Simulation summary

With r2SCAN-D4/SMD//B3LYP-D4, we obtain for the aqueous cleavage of the Si-O bond of Si(OSiH3)2(O⁻)-OSiH3 (a cluster model of SiO2 in an alkali) by OH⁻ (3 further explicit waters, etchant at 1 mol/L, associative path) (remark: this method missed its lab check; continuum solvation is poor at so high a charge) a free energy of the pre-reaction complex with respect to the isolated reactants at 25 °C of 20.2 kJ mol⁻¹, a Gibbs free energy of the first transition state (Si-O bond formation and H transfer) relative to the separated reactants at 25 °C of 70.9 kJ mol⁻¹, a G_rel of the intermediate (adduct, 25 °C, separated reactants as reference) of 29.5 kJ mol⁻¹, a G_rel(TS2) at 25 °C (Si–O bond rupture, isolated reactants = 0) of 39.9 kJ mol⁻¹ and a G_rel of the product complex (25 °C, reference: infinitely separated reactants) of -19.3 kJ mol⁻¹.
With ωB97M-V/C-PCM//B3LYP-D4, we obtain for the aqueous cleavage of the Si-O bond of Si-OH at a corner of the cube Si8O12, whose other corners bear H (a cluster model of SiO2) by acid hydrolysis with H3O⁺ (3 further explicit waters, etchant at 1 mol/L, associative path) (remark: this method missed its lab check; probably too high, as the hydronium must stay beside the bond) a free energy of the pre-reaction complex with respect to the isolated reactants at 25 °C of 43.5 kJ mol⁻¹, a ΔG_TS1 vs. isolated reactants (Si–O bond making plus 2 H transfers, T = 25 °C) of 87.8 kJ mol⁻¹, a G_rel of the intermediate (adduct, 25 °C, separated reactants as reference) of 85.3 kJ mol⁻¹, a Gibbs energy change from the separated reactants to transition state 2 (Si–O bond scission accompanied by 2 hydrogen transfers) at 25 °C of 93.2 kJ mol⁻¹ and a G_rel of the product complex (25 °C, reference: infinitely separated reactants) of 41.9 kJ mol⁻¹.
Calculations on aqueous Si–N bond cleavage in Si(NHSiH3)2(NH2)-NH2 (Si3N4 cluster model) by H2O with the assistance of NH3 (plus 3 explicit H2O, etchant conc. 1 M, proceeding associatively) with LC-ωPBE-D3(BJ)/SMD//B3LYP-D4 (remark: this method missed its lab check) yield a free energy of the pre-reaction complex with respect to the isolated reactants at 25 °C of 18.5 kJ mol⁻¹, a Gibbs free energy of the first transition state (Si-O bond formation and H transfer) relative to the separated reactants at 25 °C of 67.0 kJ mol⁻¹, a Gibbs free energy of the first intermediate (adduct) relative to the separated reactants at 25 °C of 66.7 kJ mol⁻¹, a G_rel of intermediate 2 (adduct, 25 °C, reference: reactants at infinite separation) of 9.2 kJ mol⁻¹ and a G_rel of the product complex (25 °C, reference: infinitely separated reactants) of -28.4 kJ mol⁻¹.
With ωB97M-V/C-PCM//B3LYP-D4, we obtain for the aqueous cleavage of the Si-O bond of Si(OH)3-OSi(CH3)3 (a cluster model of a silylated oxide or low-k film) by OH⁻ (3 further explicit waters, etchant at 1 mol/L, associative path) (remark: this method missed its lab check) a free energy of the pre-reaction complex with respect to the isolated reactants at 25 °C of -7.8 kJ mol⁻¹, a free energy of the Si–O bond-forming transition state TS1 relative to the isolated reactants at 25 °C of 38.0 kJ mol⁻¹, a G_rel of the intermediate (adduct, 25 °C, separated reactants as reference) of 28.8 kJ mol⁻¹, a G_rel(TS2) at 25 °C (Si–O bond rupture, isolated reactants = 0) of 40.9 kJ mol⁻¹ and a G_rel of the product complex (25 °C, reference: infinitely separated reactants) of -0.1 kJ mol⁻¹.
Calculations on the aqueous cleavage of the Ta-O bond of TaO(OH)2-OTaO(OH)2 (a cluster model of Ta2O5) by H3PO4 (4 further explicit waters, etchant at 1 mol/L, a path on which the metal first binds the new group) with r2SCAN-D4/SMD//B3LYP-D4 (remark: this method missed its lab check; includes the metal's uptake of water; the metal may hold too few waters; forms with a further bridge, which can be much lower, were left out) yield a free energy of the pre-reaction complex with respect to the isolated reactants at 25 °C of -112.6 kJ mol⁻¹, a free energy of the Ta–O bond-forming transition state TS1 relative to the isolated reactants at 25 °C of -75.2 kJ mol⁻¹, a relative Gibbs energy of intermediate 1 (bond intact, new group other than H2O on the metal center, 25 °C, separated reactants = 0) of -123.3 kJ mol⁻¹, a ΔG‡(TS2) with respect to the separated reactants for Ta–O bond formation at 25 °C of -90.2 kJ mol⁻¹, a second-intermediate free energy referenced to the free reactants (bond not yet broken, entering group other than water bonded to the metal, 25 °C) of -111.3 kJ mol⁻¹ and a Gibbs free energy change at 25 °C from the isolated reactants to the third transition state (transfer of hydrogen) of -87.0 kJ mol⁻¹.
Calculations on Hf–N bond scission by HF(aq) in the HfF3-NHHf(OH)3 cluster model of an oxidized Hf nitride surface (3 extra explicit H2O, [etchant] = 1 M, incoming ligand coordinates to the metal first) with ωB97M-V/C-PCM//B3LYP-D4 (remark: this method missed its lab check; includes the metal's uptake of water; the metal may hold too few waters; forms with a further bridge, which can be much lower, were left out) yield a free energy of the pre-reaction complex with respect to the isolated reactants at 25 °C of -203.3 kJ mol⁻¹, a free energy of the Hf–F bond-forming transition state TS1 relative to the isolated reactants at 25 °C of -176.4 kJ mol⁻¹, a Gibbs free energy change from the separated reactants to the bond-intact intermediate bearing a new non-water ligand on the metal center at 25 °C of -288.1 kJ mol⁻¹, a G_rel(TS2) at 25 °C (Hf–N bond rupture, isolated reactants = 0) of -206.6 kJ mol⁻¹ and a G_rel of the product complex (25 °C, reference: infinitely separated reactants) of -320.2 kJ mol⁻¹.
With LC-ωPBE-D3(BJ)/SMD//B3LYP-D4, we obtain for the oxidation of the Ge–Ge bond in the Ge model cluster GeH2(GeH3)-GeH3 by aqueous H2O2 (etchant conc. 1 M, single-step oxidation, 2 added explicit H₂O) (remark: this method missed its lab check) a free energy of the pre-reaction complex with respect to the isolated reactants at 25 °C of 25.2 kJ mol⁻¹, a G_TS − G_reactants (separated reactants) for making 2 Ge-O bonds and breaking Ge-Ge and O-O, at 25 °C of 189.7 kJ mol⁻¹ and a G_rel of the product complex (25 °C, reference: infinitely separated reactants) of -330.6 kJ mol⁻¹.
With ωB97M-V/C-PCM//B3LYP-D4, we obtain for H3PO4-induced splitting of SiF3-OSiH3 (SiO2 model cluster) at its Si–O bond under aqueous conditions (1 extra explicit H2O, 1 M etchant, associative mechanism) (remark: this method missed its lab check) a free energy of the pre-reaction complex with respect to the isolated reactants at 25 °C of 26.9 kJ mol⁻¹, a Gibbs free energy of the first intermediate (adduct) relative to the separated reactants at 25 °C of 17.9 kJ mol⁻¹, a ΔG‡(TS2) with respect to the separated reactants for Si–O bond formation at 25 °C of 40.5 kJ mol⁻¹, a G_rel of intermediate 2 (adduct, 25 °C, reference: reactants at infinite separation) of 35.3 kJ mol⁻¹, an Int3 adduct free energy vs. free reactants (25 °C) of 39.2 kJ mol⁻¹ and a relative Gibbs energy of TS4 (hydrogen transfer, 25 °C, separated reactants taken as zero) of 44.1 kJ mol⁻¹.
With LC-ωPBE-D3(BJ)/SMD//B3LYP-D4, we obtain for the aqueous cleavage of the Ge-O bond of Ge(GeH3)2(OH)-OGeH3 (a cluster model of germanium's native oxide) by water (neat H₂O, direct path not via an adduct, 3 added explicit H₂O) (remark: this method missed its lab check) a free energy of the pre-reaction complex with respect to the isolated reactants at 25 °C of 9.8 kJ mol⁻¹, a ΔG‡ relative to separated reactants (Ge-O forming, Ge-O breaking, 2 H transfers, 25 °C) of 93.8 kJ mol⁻¹ and a G_rel of the product complex (25 °C, reference: infinitely separated reactants) of 17.1 kJ mol⁻¹.
With r2SCAN-D4/SMD//B3LYP-D4, we obtain for the acid hydrolysis of the Si–Cl bond in Si(SiH3)3–Cl (a cluster model of halogen-etched silicon) by H3O⁺ in aqueous solution (1 additional explicit water molecule(s), etchant 1 mol/L, direct mechanism without adduct) (remark: this method missed its lab check; with so few waters the separated reactants lie too high, so the etchant seems too reactive) a free energy of the pre-reaction complex with respect to the isolated reactants at 25 °C of 35.8 kJ mol⁻¹.
With ωB97M-V/C-PCM//B3LYP-D4, we obtain for the aqueous cleavage of the Si-O bond of Si(OH)F2-OH by F⁻ with NH4⁺ (associative reaction path, 1 M etchant as a preformed complex, 3 added explicit waters) (remark: this method missed its lab check) a free energy of the pre-reaction complex with respect to the isolated reactants at 25 °C of -1.5 kJ mol⁻¹, a free energy of the Si–F bond-forming transition state TS1 relative to the isolated reactants at 25 °C of 17.9 kJ mol⁻¹, a Gibbs free energy of the first intermediate (adduct) relative to the separated reactants at 25 °C of -18.2 kJ mol⁻¹, a G_rel of intermediate 2 (adduct, 25 °C, reference: reactants at infinite separation) of 30.7 kJ mol⁻¹, a Gibbs free energy of TS3 (Si-O bond cleavage and H transfer) relative to the separated reactants at 25 °C of 36.1 kJ mol⁻¹ and a G_rel of the product complex (25 °C, reference: infinitely separated reactants) of 7.1 kJ mol⁻¹.
With PBE0-D3(BJ)/SMD//B3LYP-D4, we obtain for the aqueous cleavage of the Si-O bond of SiF3-OSiH3 (a cluster model of SiO2) by HF2⁻ (4 further explicit waters, etchant at 1 mol/L, associative path) (remark: this method missed its lab check) a free energy of the pre-reaction complex with respect to the isolated reactants at 25 °C of 25.1 kJ mol⁻¹, a Gibbs free energy of the first transition state (Si-F bond formation and H transfer) relative to the separated reactants at 25 °C of 31.2 kJ mol⁻¹, a Gibbs free energy of the first intermediate (adduct) relative to the separated reactants at 25 °C of -20.7 kJ mol⁻¹, a G(TS2) − G(separated reactants) at 25 °C (TS2: Si–F formation + 3 H transfers) of 9.4 kJ mol⁻¹, a G_rel of intermediate 2 (adduct, 25 °C, reference: reactants at infinite separation) of -35.2 kJ mol⁻¹ and a Gibbs free energy change from the isolated reactants to transition state 3 (silicon–oxygen bond scission) at 25 °C of -11.9 kJ mol⁻¹.
Calculations on acid hydrolysis of the Si–O bond in SiF3-OTi(OH)3 (titanium silicate cluster model) with H3O⁺ in aqueous solution (plus 3 explicit H2O, etchant conc. 1 M, proceeding associatively) with PBE0-D3(BJ)/SMD//B3LYP-D4 (remark: this method missed its lab check; includes the metal's uptake of water; the metal may hold too few waters; forms with a further bridge, which can be much lower, were left out) yield a free energy of the pre-reaction complex with respect to the isolated reactants at 25 °C of 8.1 kJ mol⁻¹, a free energy of the Si–O bond-forming transition state TS1 relative to the isolated reactants at 25 °C of 35.7 kJ mol⁻¹, a Gibbs free energy of the first intermediate (adduct) relative to the separated reactants at 25 °C of 25.8 kJ mol⁻¹, a Gibbs free energy of the second transition state (H transfer) relative to the separated reactants at 25 °C of 27.5 kJ mol⁻¹, a G_rel of intermediate 2 (adduct, 25 °C, reference: reactants at infinite separation) of 23.2 kJ mol⁻¹ and a Gibbs free energy change from the isolated reactants to transition state 3 (silicon–oxygen bond scission) at 25 °C of 50.4 kJ mol⁻¹.
Calculations on Si–Ge bond oxidation in Si(GeH3)(OH)2-GeH3 (SiGe model cluster) by aqueous HO2⁻ (no additional explicit water molecules, 1 M etchant, stepwise oxidation) with LC-ωPBE-D3(BJ)/SMD//B3LYP-D4 (remark: this method missed its lab check; with so few waters the separated reactants lie too high, so the etchant seems too reactive) yield a free energy of the pre-reaction complex with respect to the isolated reactants at 25 °C of -23.9 kJ mol⁻¹, a Gibbs free energy of the first transition state (Si-O bond formation and H transfer) relative to the separated reactants at 25 °C of 11.4 kJ mol⁻¹, a G_rel of the intermediate (adduct, 25 °C, separated reactants as reference) of -26.2 kJ mol⁻¹, a Gibbs free energy of TS2 (Ge–O bond formation, Si–Ge and O–O bond cleavage, H transfer) relative to the separated reactants at 25 °C of 10.1 kJ mol⁻¹ and a G_rel of the product complex (25 °C, reference: infinitely separated reactants) of -489.8 kJ mol⁻¹.
Calculations on acidic Si–Ge hydrolysis (cluster: Si(GeH3)2(OH)-GeH3, model for: SiGe, etchant: aq. H3O⁺) (microsolvated by 3 additional H2O, c(etchant) = 1 mol/L, direct path without an adduct) with ωB97M-V/SMD//B3LYP-D4 (remark: this method missed its lab check; probably too high, as the hydronium must stay beside the bond) yield a free energy of the pre-reaction complex with respect to the isolated reactants at 25 °C of 31.1 kJ mol⁻¹, a G_rel(TS1) for Si-O formation, Si-Ge scission and H transfer (T = 25 °C, separated reactants = 0) of 138.9 kJ mol⁻¹, a relative free energy of the post-cleavage intermediate carrying a new group on its center (25 °C, sum of isolated reactants set to zero) of 121.6 kJ mol⁻¹, a Gibbs free energy of TS2 (3 H transfers) relative to the separated reactants at 25 °C of 125.2 kJ mol⁻¹ and a G_rel of the product complex (25 °C, reference: infinitely separated reactants) of -35.9 kJ mol⁻¹.
Calculations on the aqueous cleavage of the Sc-O bond of ScF2(H2O)-OSc(OH)2(H2O) (a cluster model of Sc2O3) by HF2⁻ (3 further explicit waters, etchant at 1 mol/L, a path on which the metal first binds the new group) with r2SCAN-D4/SMD//B3LYP-D4 (remark: this method missed its lab check; includes the metal's uptake of water; the metal may hold too few waters; forms with a further bridge, which can be much lower, were left out) yield a free energy of the pre-reaction complex with respect to the isolated reactants at 25 °C of -96.8 kJ mol⁻¹, a free energy of the Sc–F bond-forming transition state TS1 relative to the isolated reactants at 25 °C of -68.5 kJ mol⁻¹, a relative Gibbs energy of intermediate 1 (bond intact, new group other than H2O on the metal center, 25 °C, separated reactants = 0) of -125.6 kJ mol⁻¹, a ΔG‡(TS2) with respect to the separated reactants for Sc–F bond formation at 25 °C of -100.2 kJ mol⁻¹, a second-intermediate free energy referenced to the free reactants (bond not yet broken, entering group other than water bonded to the metal, 25 °C) of -141.1 kJ mol⁻¹ and a ΔG(TS3, 2 H transfers) vs. separated reactants at 25 °C of -115.2 kJ mol⁻¹.
With ωB97M-V/SMD//B3LYP-D4, we obtain for the aqueous cleavage of the Si-O bond of Si(OSiH3)2(OH)-OH (a cluster model of SiO2) by H2PO4⁻ (3 further explicit waters, etchant at 1 mol/L, associative path) (remark: this method missed its lab check) a free energy of the pre-reaction complex with respect to the isolated reactants at 25 °C of 9.7 kJ mol⁻¹, a free energy of the Si–O bond-forming transition state TS1 relative to the isolated reactants at 25 °C of 32.7 kJ mol⁻¹, a Gibbs free energy of the first intermediate (adduct) relative to the separated reactants at 25 °C of 30.4 kJ mol⁻¹, a Gibbs free energy of the second transition state (H transfer) relative to the separated reactants at 25 °C of 47.0 kJ mol⁻¹, a G_rel of intermediate 2 (adduct, 25 °C, reference: reactants at infinite separation) of 43.2 kJ mol⁻¹ and a Gibbs free energy change from the isolated reactants to transition state 3 (silicon–oxygen bond scission) at 25 °C of 44.3 kJ mol⁻¹.
With ωB97M-V/SMD//B3LYP-D4, we obtain for HF2⁻ attack on a SiH2(GeH3)-GeH3 cluster representing SiGe with Si–Ge bond rupture in aqueous medium (plus 2 explicit H2O, etchant conc. 1 M, proceeding associatively) (remark: this method missed its lab check) a free energy of the pre-reaction complex with respect to the isolated reactants at 25 °C of 28.3 kJ mol⁻¹, a free energy of the Si–F bond-forming transition state TS1 relative to the isolated reactants at 25 °C of 59.1 kJ mol⁻¹, a Gibbs free energy of the first intermediate (adduct) relative to the separated reactants at 25 °C of 54.9 kJ mol⁻¹, a relative Gibbs energy ΔG of INT2 (bond cleaved, incoming group bound to the central atom, 25 °C, separated reactants as zero) of 74.0 kJ mol⁻¹, a G_rel of TS3 (forming Si···F bond, 2 H transfers, zero at separated reactants, 25 °C) of 80.3 kJ mol⁻¹ and a G_rel of the product complex (25 °C, reference: infinitely separated reactants) of -58.7 kJ mol⁻¹.
Calculations on the Ti–O bond-breaking reaction of the TiO2 model cluster Ti(OH)3-OTi(OH)3 with AcOH in water (3 extra explicit H2O, [etchant] = 1 M, incoming ligand coordinates to the metal first) with ωB97M-V/SMD//B3LYP-D4 (remark: this method missed its lab check; includes the metal's uptake of water; the metal may hold too few waters; forms with a further bridge, which can be much lower, were left out) yield a free energy of the pre-reaction complex with respect to the isolated reactants at 25 °C of -6.7 kJ mol⁻¹, a free energy of the Ti–O bond-forming transition state TS1 relative to the isolated reactants at 25 °C of -1.7 kJ mol⁻¹, a relative Gibbs energy of intermediate 1 (bond intact, new group other than H2O on the metal center, 25 °C, separated reactants = 0) of -18.3 kJ mol⁻¹, a Gibbs free energy of the second transition state (H transfer) relative to the separated reactants at 25 °C of 5.6 kJ mol⁻¹, a second-intermediate free energy referenced to the free reactants (bond not yet broken, entering group other than water bonded to the metal, 25 °C) of -7.2 kJ mol⁻¹ and a G_rel of the product complex (25 °C, reference: infinitely separated reactants) of 18.6 kJ mol⁻¹.
With PBE0-D3(BJ)/SMD//B3LYP-D4, we obtain for the cleavage by F⁻ ion in water of the Si-O bond linking SiH(CH3)2 and OSiH3 in a cluster model of a silylated oxide or low-k film (plus 3 explicit H2O, etchant conc. 1 M, proceeding associatively) (remark: this method missed its lab check) a free energy of the pre-reaction complex with respect to the isolated reactants at 25 °C of 39.4 kJ mol⁻¹, a free energy of the Si–F bond-forming transition state TS1 relative to the isolated reactants at 25 °C of 64.4 kJ mol⁻¹, a G_rel of the intermediate (adduct, 25 °C, separated reactants as reference) of 62.3 kJ mol⁻¹, a G_rel(TS2) at 25 °C (Si–O bond rupture, isolated reactants = 0) of 71.8 kJ mol⁻¹ and a G_rel of the product complex (25 °C, reference: infinitely separated reactants) of 57.8 kJ mol⁻¹.
Calculations on the Si–H oxidation reaction between SiH2(OH)-H and CH3C(O)OOH in water (microsolvated by 3 additional H2O, c(etchant) = 1 mol/L, oxidation in multiple steps) with ωB97M-V/C-PCM//B3LYP-D4 (remark: this method missed its lab check) yield a free energy of the pre-reaction complex with respect to the isolated reactants at 25 °C of 20.3 kJ mol⁻¹, a ΔG_TS1 vs. isolated reactants (Si–O bond making plus 2 H transfers, T = 25 °C) of 77.0 kJ mol⁻¹, a Gibbs free energy of the first intermediate (adduct) relative to the separated reactants at 25 °C of 76.3 kJ mol⁻¹, a G_rel of intermediate 2 (adduct, 25 °C, reference: reactants at infinite separation) of 31.8 kJ mol⁻¹, a Gibbs energy of the third transition state relative to the separated reactants (H-O forms, Si-H breaks, O-O breaks and 3 H transfers, 25 °C) of 104.7 kJ/mol and a G_rel of the product complex (25 °C, reference: infinitely separated reactants) of -426.5 kJ mol⁻¹.
Calculations on H3PO4-induced splitting of Y(OH)F(H2O)-OY(OH)2(H2O) (Y2O3 model cluster) at its Y–O bond under aqueous conditions (3 extra explicit H2O, [etchant] = 1 M, incoming ligand coordinates to the metal first) with ωB97M-V/C-PCM//B3LYP-D4 (remark: this method missed its lab check; includes the metal's uptake of water; the metal may hold too few waters; forms with a further bridge, which can be much lower, were left out) yield a free energy of the pre-reaction complex with respect to the isolated reactants at 25 °C of -161.2 kJ mol⁻¹, a free energy of the Y–O bond-forming transition state TS1 relative to the isolated reactants at 25 °C of -165.6 kJ mol⁻¹, a relative Gibbs energy of intermediate 1 (bond intact, new group other than H2O on the metal center, 25 °C, separated reactants = 0) of -223.7 kJ mol⁻¹, a ΔG‡(TS2) with respect to the separated reactants for Y–O bond formation at 25 °C of -230.1 kJ mol⁻¹ and a second-intermediate free energy referenced to the free reactants (bond not yet broken, entering group other than water bonded to the metal, 25 °C) of -231.3 kJ mol⁻¹.
With PBE0-D3(BJ)/SMD//B3LYP-D4, we obtain for the aqueous cleavage of the Si-O bond of SiF3-OSiH3 (a cluster model of SiO2) by OH⁻ (6 further explicit waters, etchant at 1 mol/L, associative path) (remark: this method missed its lab check) a free energy of the pre-reaction complex with respect to the isolated reactants at 25 °C of 31.7 kJ mol⁻¹, a Gibbs free energy of the first intermediate (adduct) relative to the separated reactants at 25 °C of -70.8 kJ mol⁻¹, a ΔG‡(TS2) with respect to the separated reactants for Si–O bond formation at 25 °C of -36.3 kJ mol⁻¹, a G_rel of intermediate 2 (adduct, 25 °C, reference: reactants at infinite separation) of -42.0 kJ mol⁻¹, an Int3 adduct free energy vs. free reactants (25 °C) of -18.8 kJ mol⁻¹ and a ΔG(separated reactants → adduct Int4) at 25 °C of -25.8 kJ mol⁻¹.
With ωB97M-V/C-PCM//B3LYP-D4, we obtain for the aqueous cleavage of the Si-O bond of Si(OSiH3)2(O⁻)-OSiH3 (a cluster model of SiO2 in an alkali) by H3PO4 (3 further explicit waters, etchant at 1 mol/L, associative path) (remark: this method missed its lab check) a free energy of the pre-reaction complex with respect to the isolated reactants at 25 °C of -60.6 kJ mol⁻¹, a free energy of the Si–O bond-forming transition state TS1 relative to the isolated reactants at 25 °C of -29.7 kJ mol⁻¹, a G_rel of the intermediate (adduct, 25 °C, separated reactants as reference) of -45.7 kJ mol⁻¹, a relative Gibbs energy of TS2 (Si-O cleavage and H transfer, 25 °C, separated reactants = 0) of -10.6 kJ mol⁻¹ and a G_rel of the product complex (25 °C, reference: infinitely separated reactants) of -54.6 kJ mol⁻¹.
With r2SCAN-D4/SMD//B3LYP-D4, we obtain for H3PO4-induced splitting of Si(OH)2F-OSiH3 (SiO2 model cluster) at its Si–O bond under aqueous conditions (1 extra explicit H2O, 1 M etchant, associative mechanism) (remark: this method missed its lab check) a free energy of the pre-reaction complex with respect to the isolated reactants at 25 °C of 6.2 kJ mol⁻¹, a free energy of the Si–O bond-forming transition state TS1 relative to the isolated reactants at 25 °C of 26.8 kJ mol⁻¹, a Gibbs free energy of the first intermediate (adduct) relative to the separated reactants at 25 °C of 17.1 kJ mol⁻¹, a Gibbs free energy of the second transition state (H transfer) relative to the separated reactants at 25 °C of 50.1 kJ mol⁻¹, a G_rel of intermediate 2 (adduct, 25 °C, reference: reactants at infinite separation) of 49.1 kJ mol⁻¹ and a G_rel of the product complex (25 °C, reference: infinitely separated reactants) of 22.7 kJ mol⁻¹.
With r2SCAN-D4/SMD//B3LYP-D4, we obtain for the wet-etch reaction in which liquid water breaks the Si-Si bond of silicon modeled as a Si(SiH3)F2-SiH3 cluster (neat H₂O, associative path, 2 added explicit H₂O) (remark: this method missed its lab check) a free energy of the pre-reaction complex with respect to the isolated reactants at 25 °C of 19.9 kJ mol⁻¹, a Gibbs free energy of the first transition state (Si-O bond formation and H transfer) relative to the separated reactants at 25 °C of 52.0 kJ mol⁻¹, a G_rel of the intermediate (adduct, 25 °C, separated reactants as reference) of 25.4 kJ mol⁻¹, a Gibbs energy at 25 °C of the second activated complex (Si–Si bond scission and 2 hydrogen transfers) taking the separated reactants as zero of 85.4 kJ mol⁻¹ and a G_rel of the product complex (25 °C, reference: infinitely separated reactants) of -102.8 kJ mol⁻¹.
With ωB97M-V/SMD//B3LYP-D4, we obtain for HF2⁻ attack on a Zr(OH)3-OZr(OH)3 cluster representing ZrO2 with Zr–O bond rupture in aqueous medium (2 extra explicit H2O, [etchant] = 1 M, incoming ligand coordinates to the metal first) (remark: this method missed its lab check; includes the metal's uptake of water; the metal may hold too few waters; forms with a further bridge, which can be much lower, were left out) a free energy of the pre-reaction complex with respect to the isolated reactants at 25 °C of -30.4 kJ mol⁻¹, a free energy of the Zr–F bond-forming transition state TS1 relative to the isolated reactants at 25 °C of -19.9 kJ mol⁻¹, a relative Gibbs energy of intermediate 1 (bond intact, new group other than H2O on the metal center, 25 °C, separated reactants = 0) of -84.9 kJ mol⁻¹, a ΔG‡(TS2) with respect to the separated reactants for Zr–F bond formation at 25 °C of -72.2 kJ mol⁻¹, a second-intermediate free energy referenced to the free reactants (bond not yet broken, entering group other than water bonded to the metal, 25 °C) of -140.4 kJ mol⁻¹ and a Gibbs free energy change at 25 °C from the isolated reactants to the third transition state (transfer of hydrogen) of -82.0 kJ mol⁻¹.
Calculations on the reaction of Si(NH2)F2-NHSiH3 (Si3N4 cluster model) with two HF in water to break the Si–N bond (associative reaction path, 1 M etchant as a preformed complex, 3 added explicit waters) with r2SCAN-D4/SMD//B3LYP-D4 (remark: this method missed its lab check) yield a free energy of the pre-reaction complex with respect to the isolated reactants at 25 °C of 22.4 kJ mol⁻¹, a free energy of the Si–F bond-forming transition state TS1 relative to the isolated reactants at 25 °C of 28.8 kJ mol⁻¹, a Gibbs free energy of the first intermediate (adduct) relative to the separated reactants at 25 °C of -41.1 kJ mol⁻¹, a free energy of the Si–F bond-forming/H-transfer transition state TS2 at 25 °C relative to the reactants at infinite separation of -26.0 kJ mol⁻¹, a G_rel of intermediate 2 (adduct, 25 °C, reference: reactants at infinite separation) of -55.9 kJ mol⁻¹ and an Int3 adduct free energy vs. free reactants (25 °C) of -119.5 kJ mol⁻¹.
With LC-ωPBE-D3(BJ)/SMD//B3LYP-D4, we obtain for the aqueous cleavage of the Si-O bond of Si(OH)3-OB(OH)3⁻ (a cluster model of borosilicate glass) by two HF (associative reaction path, 1 M etchant as a preformed complex, 3 added explicit waters) (remark: this method missed its lab check) a free energy of the pre-reaction complex with respect to the isolated reactants at 25 °C of -9.7 kJ mol⁻¹, a free energy of the Si–F bond-forming transition state TS1 relative to the isolated reactants at 25 °C of 34.6 kJ mol⁻¹, a Gibbs free energy of the first intermediate (adduct) relative to the separated reactants at 25 °C of 27.7 kJ mol⁻¹, a Gibbs free energy of the second transition state (H transfer) relative to the separated reactants at 25 °C of 52.0 kJ mol⁻¹, a G_rel of intermediate 2 (adduct, 25 °C, reference: reactants at infinite separation) of 4.4 kJ mol⁻¹ and a Gibbs free energy change from the isolated reactants to transition state 3 (silicon–oxygen bond scission) at 25 °C of 17.0 kJ mol⁻¹.
Calculations on the aqueous cleavage of the Si-N bond of Si(OSi(OH)3)(OH)2-NHSiH3 (a cluster model of nitride with silica on it) by H2F3⁻ (plus 3 explicit H2O, etchant conc. 1 M, proceeding associatively) with ωB97M-V/SMD//B3LYP-D4 (remark: this method missed its lab check) yield a free energy of the pre-reaction complex with respect to the isolated reactants at 25 °C of 14.0 kJ mol⁻¹, a free energy of the Si–F bond-forming transition state TS1 relative to the isolated reactants at 25 °C of 33.9 kJ mol⁻¹, a G_rel of the intermediate (adduct, 25 °C, separated reactants as reference) of -28.2 kJ mol⁻¹, a G_rel(TS2) at 25 °C (Si–N bond rupture, isolated reactants = 0) of -17.0 kJ mol⁻¹ and a G_rel of the product complex (25 °C, reference: infinitely separated reactants) of -58.6 kJ mol⁻¹.
With PBE0-D3(BJ)/SMD//B3LYP-D4, we obtain for HF-induced splitting of Ge(SiH3)(OH)2-SiH3 (SiGe model cluster) at its Ge–Si bond under aqueous conditions (microsolvated by 2 additional H2O, c(etchant) = 1 mol/L, direct path without an adduct) (remark: this method missed its lab check) a free energy of the pre-reaction complex with respect to the isolated reactants at 25 °C of 16.4 kJ mol⁻¹, a Gibbs energy of the first transition state relative to the separated reactants (Ge-F forms, Ge-Si breaks and 2 H transfers, 25 °C) of 157.2 kJ/mol, a relative free energy of the post-cleavage intermediate carrying a new group on its center (25 °C, sum of isolated reactants set to zero) of 142.2 kJ mol⁻¹, a Gibbs free energy of TS2 (2 H transfers) relative to the separated reactants at 25 °C of 141.3 kJ mol⁻¹ and a G_rel of the product complex (25 °C, reference: infinitely separated reactants) of -5.3 kJ mol⁻¹.
Calculations on the water-phase oxidation of Si-Si in the silicon model cluster SiF3-SiH3 by peroxyacetic acid with HF (stepwise oxidation by 1 molar preassociated etchant with 3 added explicit waters) with ωB97M-V/C-PCM//B3LYP-D4 (remark: this method missed its lab check) yield a free energy of the pre-reaction complex with respect to the isolated reactants at 25 °C of 25.4 kJ mol⁻¹, a ΔG_TS1 vs. isolated reactants (Si–O bond making plus 3 H transfers, T = 25 °C) of 41.0 kJ mol⁻¹, a G_rel of the intermediate (adduct, 25 °C, separated reactants as reference) of 43.4 kJ mol⁻¹, a ΔG(TS2) vs. separated reactants (Si–O forming, Si–Si and O–O breaking, 25 °C) of 60.1 kJ mol⁻¹ and a G_rel of the product complex (25 °C, reference: infinitely separated reactants) of -536.2 kJ mol⁻¹.